Simulation summary

## CV2 [P-3m1], silver dopant on a vanadium site (Ag_V), 1 in every 18 substituted
PBEsol results
DOS within ~0.4 eV of EF: 0.601 states/eV per atom

## Ce2O2S [P-3m1], (11-20) surface, 5.9 Å film
PET-OMat-S (machine-learned potential) results
surface energy γ: 0.88 J/m2

## Nb2Rh3Zn [P4/mmm], (110) surface, 4.1 Å film
HISS results
computed energy gap: 0.00 eV

## O5Sr3Ti [I4/mcm], vanadium dopant on a titanium site, 1 in every 4 substituted
HSE06 results
length of lattice vector a: 6.906 angstrom
lattice constant c: 11.42 angstrom
mean distance between the dopant and its 4 nearest neighbours: 1.771 angstrom
atomic volume change ΔΩ/Ω0: -0.332 %

## A15 Nb3Te
PET-OMAD-S (machine-learned potential) results
compression modulus: 173 GPa

## Co2Nb [Fd-3m]
HSEsol results
DOS within ~0.4 eV of EF: 0.883 states/eV per atom

## Ni2SnY2, thin film exposing the (010) face, ≈11 Å thick, Ni → Pd substitution at the outermost Ni sites
HSE06 results
DOS within ~0.2 eV of EF: 0.452 states/eV per atom

## Pb7Se5Te2 [C2/m], bismuth dopant on a lead site (BiPb) (site 1 of 4), 1 in every 21 substituted
HSE06 results
remark: doubtful: it includes the strain energy of another functional's geometry
energy of substitution: 1.23 eV

## NbRu3 [P6_3/mmc]
HSEsol results
computed energy gap: 0.00 eV
measured: NbRu3 (phase not stated): band gap = 0 eV (a metal, no gap)

## La2Mn2CGe2 [C2/m], (010) surface, 8.2 Å film
HSE06 results
remark: doubtful: it includes the strain energy of another functional's geometry
surface energy γ: 0.18 J/m2

## BaGdO3(10-10) surface [R-3c], 5.3 Å thick film
HSE12s results
maximum site-projected spin moment: 6.805 μB

## CGeSi5Sn5 [Cm]
PET-OMat-S (machine-learned potential) results
G_VRH: 34.20 GPa
modulus of elasticity (Hill average): 86.24 GPa
ω_max(Γ) of the simulation cell: 489.5 cm-1
enthalpy of mixing ΔH_mix from the Cm end members Sn6Si5C and Ge6Si5C: 22.24 meV atom⁻¹
ν (Hill average): 0.261
Vickers hardness (empirical model): 5.165 GPa

## W5Mo3 [P4/mmm], neutral Mo vacancy (site 2 of 2), 32-atom cell, Mo-rich
r2SCAN results
formation enthalpy: 3.86 eV

## In2Al3P5 [R3m], (11-20) surface, 8.0 Å film
revTPSS results
conduction band minimum below the vacuum level: 4.11 eV

## GaMn3N [Pm-3m], indium dopant on a gallium site (InGa), 1 in every 7 substituted
PBEsol results
DOS within ~0.4 eV of EF: 0.786 states/eV per atom
spin polarisation in the vicinity of the Fermi level: -14.90 %
total spin moment per cell: 20.3 μB
maximum site-projected spin moment: 0.980 μB

## BiPd12Zn3 [P4/mmm], neutral palladium vacancy (VPd) (site 2 of 5), relative to the pure elements, supercell of 32 atoms
PBEsol results
formation enthalpy: 0.78 eV

## Al4CoIr2La [R-3m], neutral aluminum vacancy (VAl) (13-fold site), relative to the pure elements, supercell of 32 atoms
r2SCAN+SOC results
formation enthalpy: 3.73 eV

## Ca3Nb2O8 [C2/m]
HSE06 results
computed energy gap: 5.60 eV

## FrHClBr [Pm], neutral Br vacancy, 32-atom cell
r2SCAN+D3(BJ)-ATM results
total spin moment per cell: 1 μB
maximum site-projected spin moment: 0.585 μB

## Ca2Ir2GeSi [P4mm], neutral Si vacancy, 24-atom cell, from the pure elements
PBEsol results
formation enthalpy: 3.42 eV

## RhPt2Ge4 [C2/m], (010) surface, 8.4 Å film
WC results
remark: doubtful: it includes the strain energy of another functional's geometry
surface energy γ: 1.46 J/m2

## Al3HfPd4 [R-3m], zirconium dopant on a hafnium site (ZrHf), 1 in every 4 substituted
PBEsol results
DOS within ~0.4 eV of EF: 0.472 states/eV per atom

## Ba2InMgSr4 [P4mm]
HSE06 results
computed energy gap: 0.00 eV

## AlNbO4(001) surface [P2/c], 9.7 Å thick film
LDA results
conduction band minimum below the vacuum level: 4.34 eV

## Al8ScV4 [I4/mmm], zinc dopant on an aluminum site (Zn_Al) (10-fold site), 1 in every 16 substituted
HSE06 results
DOS within ~0.4 eV of EF: 0.377 states/eV per atom

## BaHfO6PbZr [F-43m]
HSE06 results
computed energy gap: 4.34 eV

## Ag2CdSSe3Sn [Cm], iodine dopant on a selenium site (ISe) (site 2 of 2), 1 in every 12 substituted
r2SCAN results
energy of substitution: 0.61 eV

## Co5FeMn [P2/m]
SOGGA results
remark: doubtful: it includes the strain energy of another functional's geometry
ΔEf: 0.03 eV atom⁻¹

## PtCuZn3 [C2/c], (001) surface, 4.3 Å film
HISS results
remark: doubtful: it includes the strain energy of another functional's geometry
surface energy γ: 1.11 J/m2

## AsCuO4(110) surface [I4_1md], 9.0 Å thick film
r2SCAN results
E_vac − E_VBM: 7.80 eV

## Ga2SbS4 [I4/m], (100) surface, 10.8 Å film
AM05 results
DOS within ~0.2 eV of EF: 0.651 states/eV per atom

## Hg2MgTe5Zn2 [R3m]
PET-OMAD-S (machine-learned potential) results
remark: without LO-TO splitting
ω_max(Γ): 267 cm-1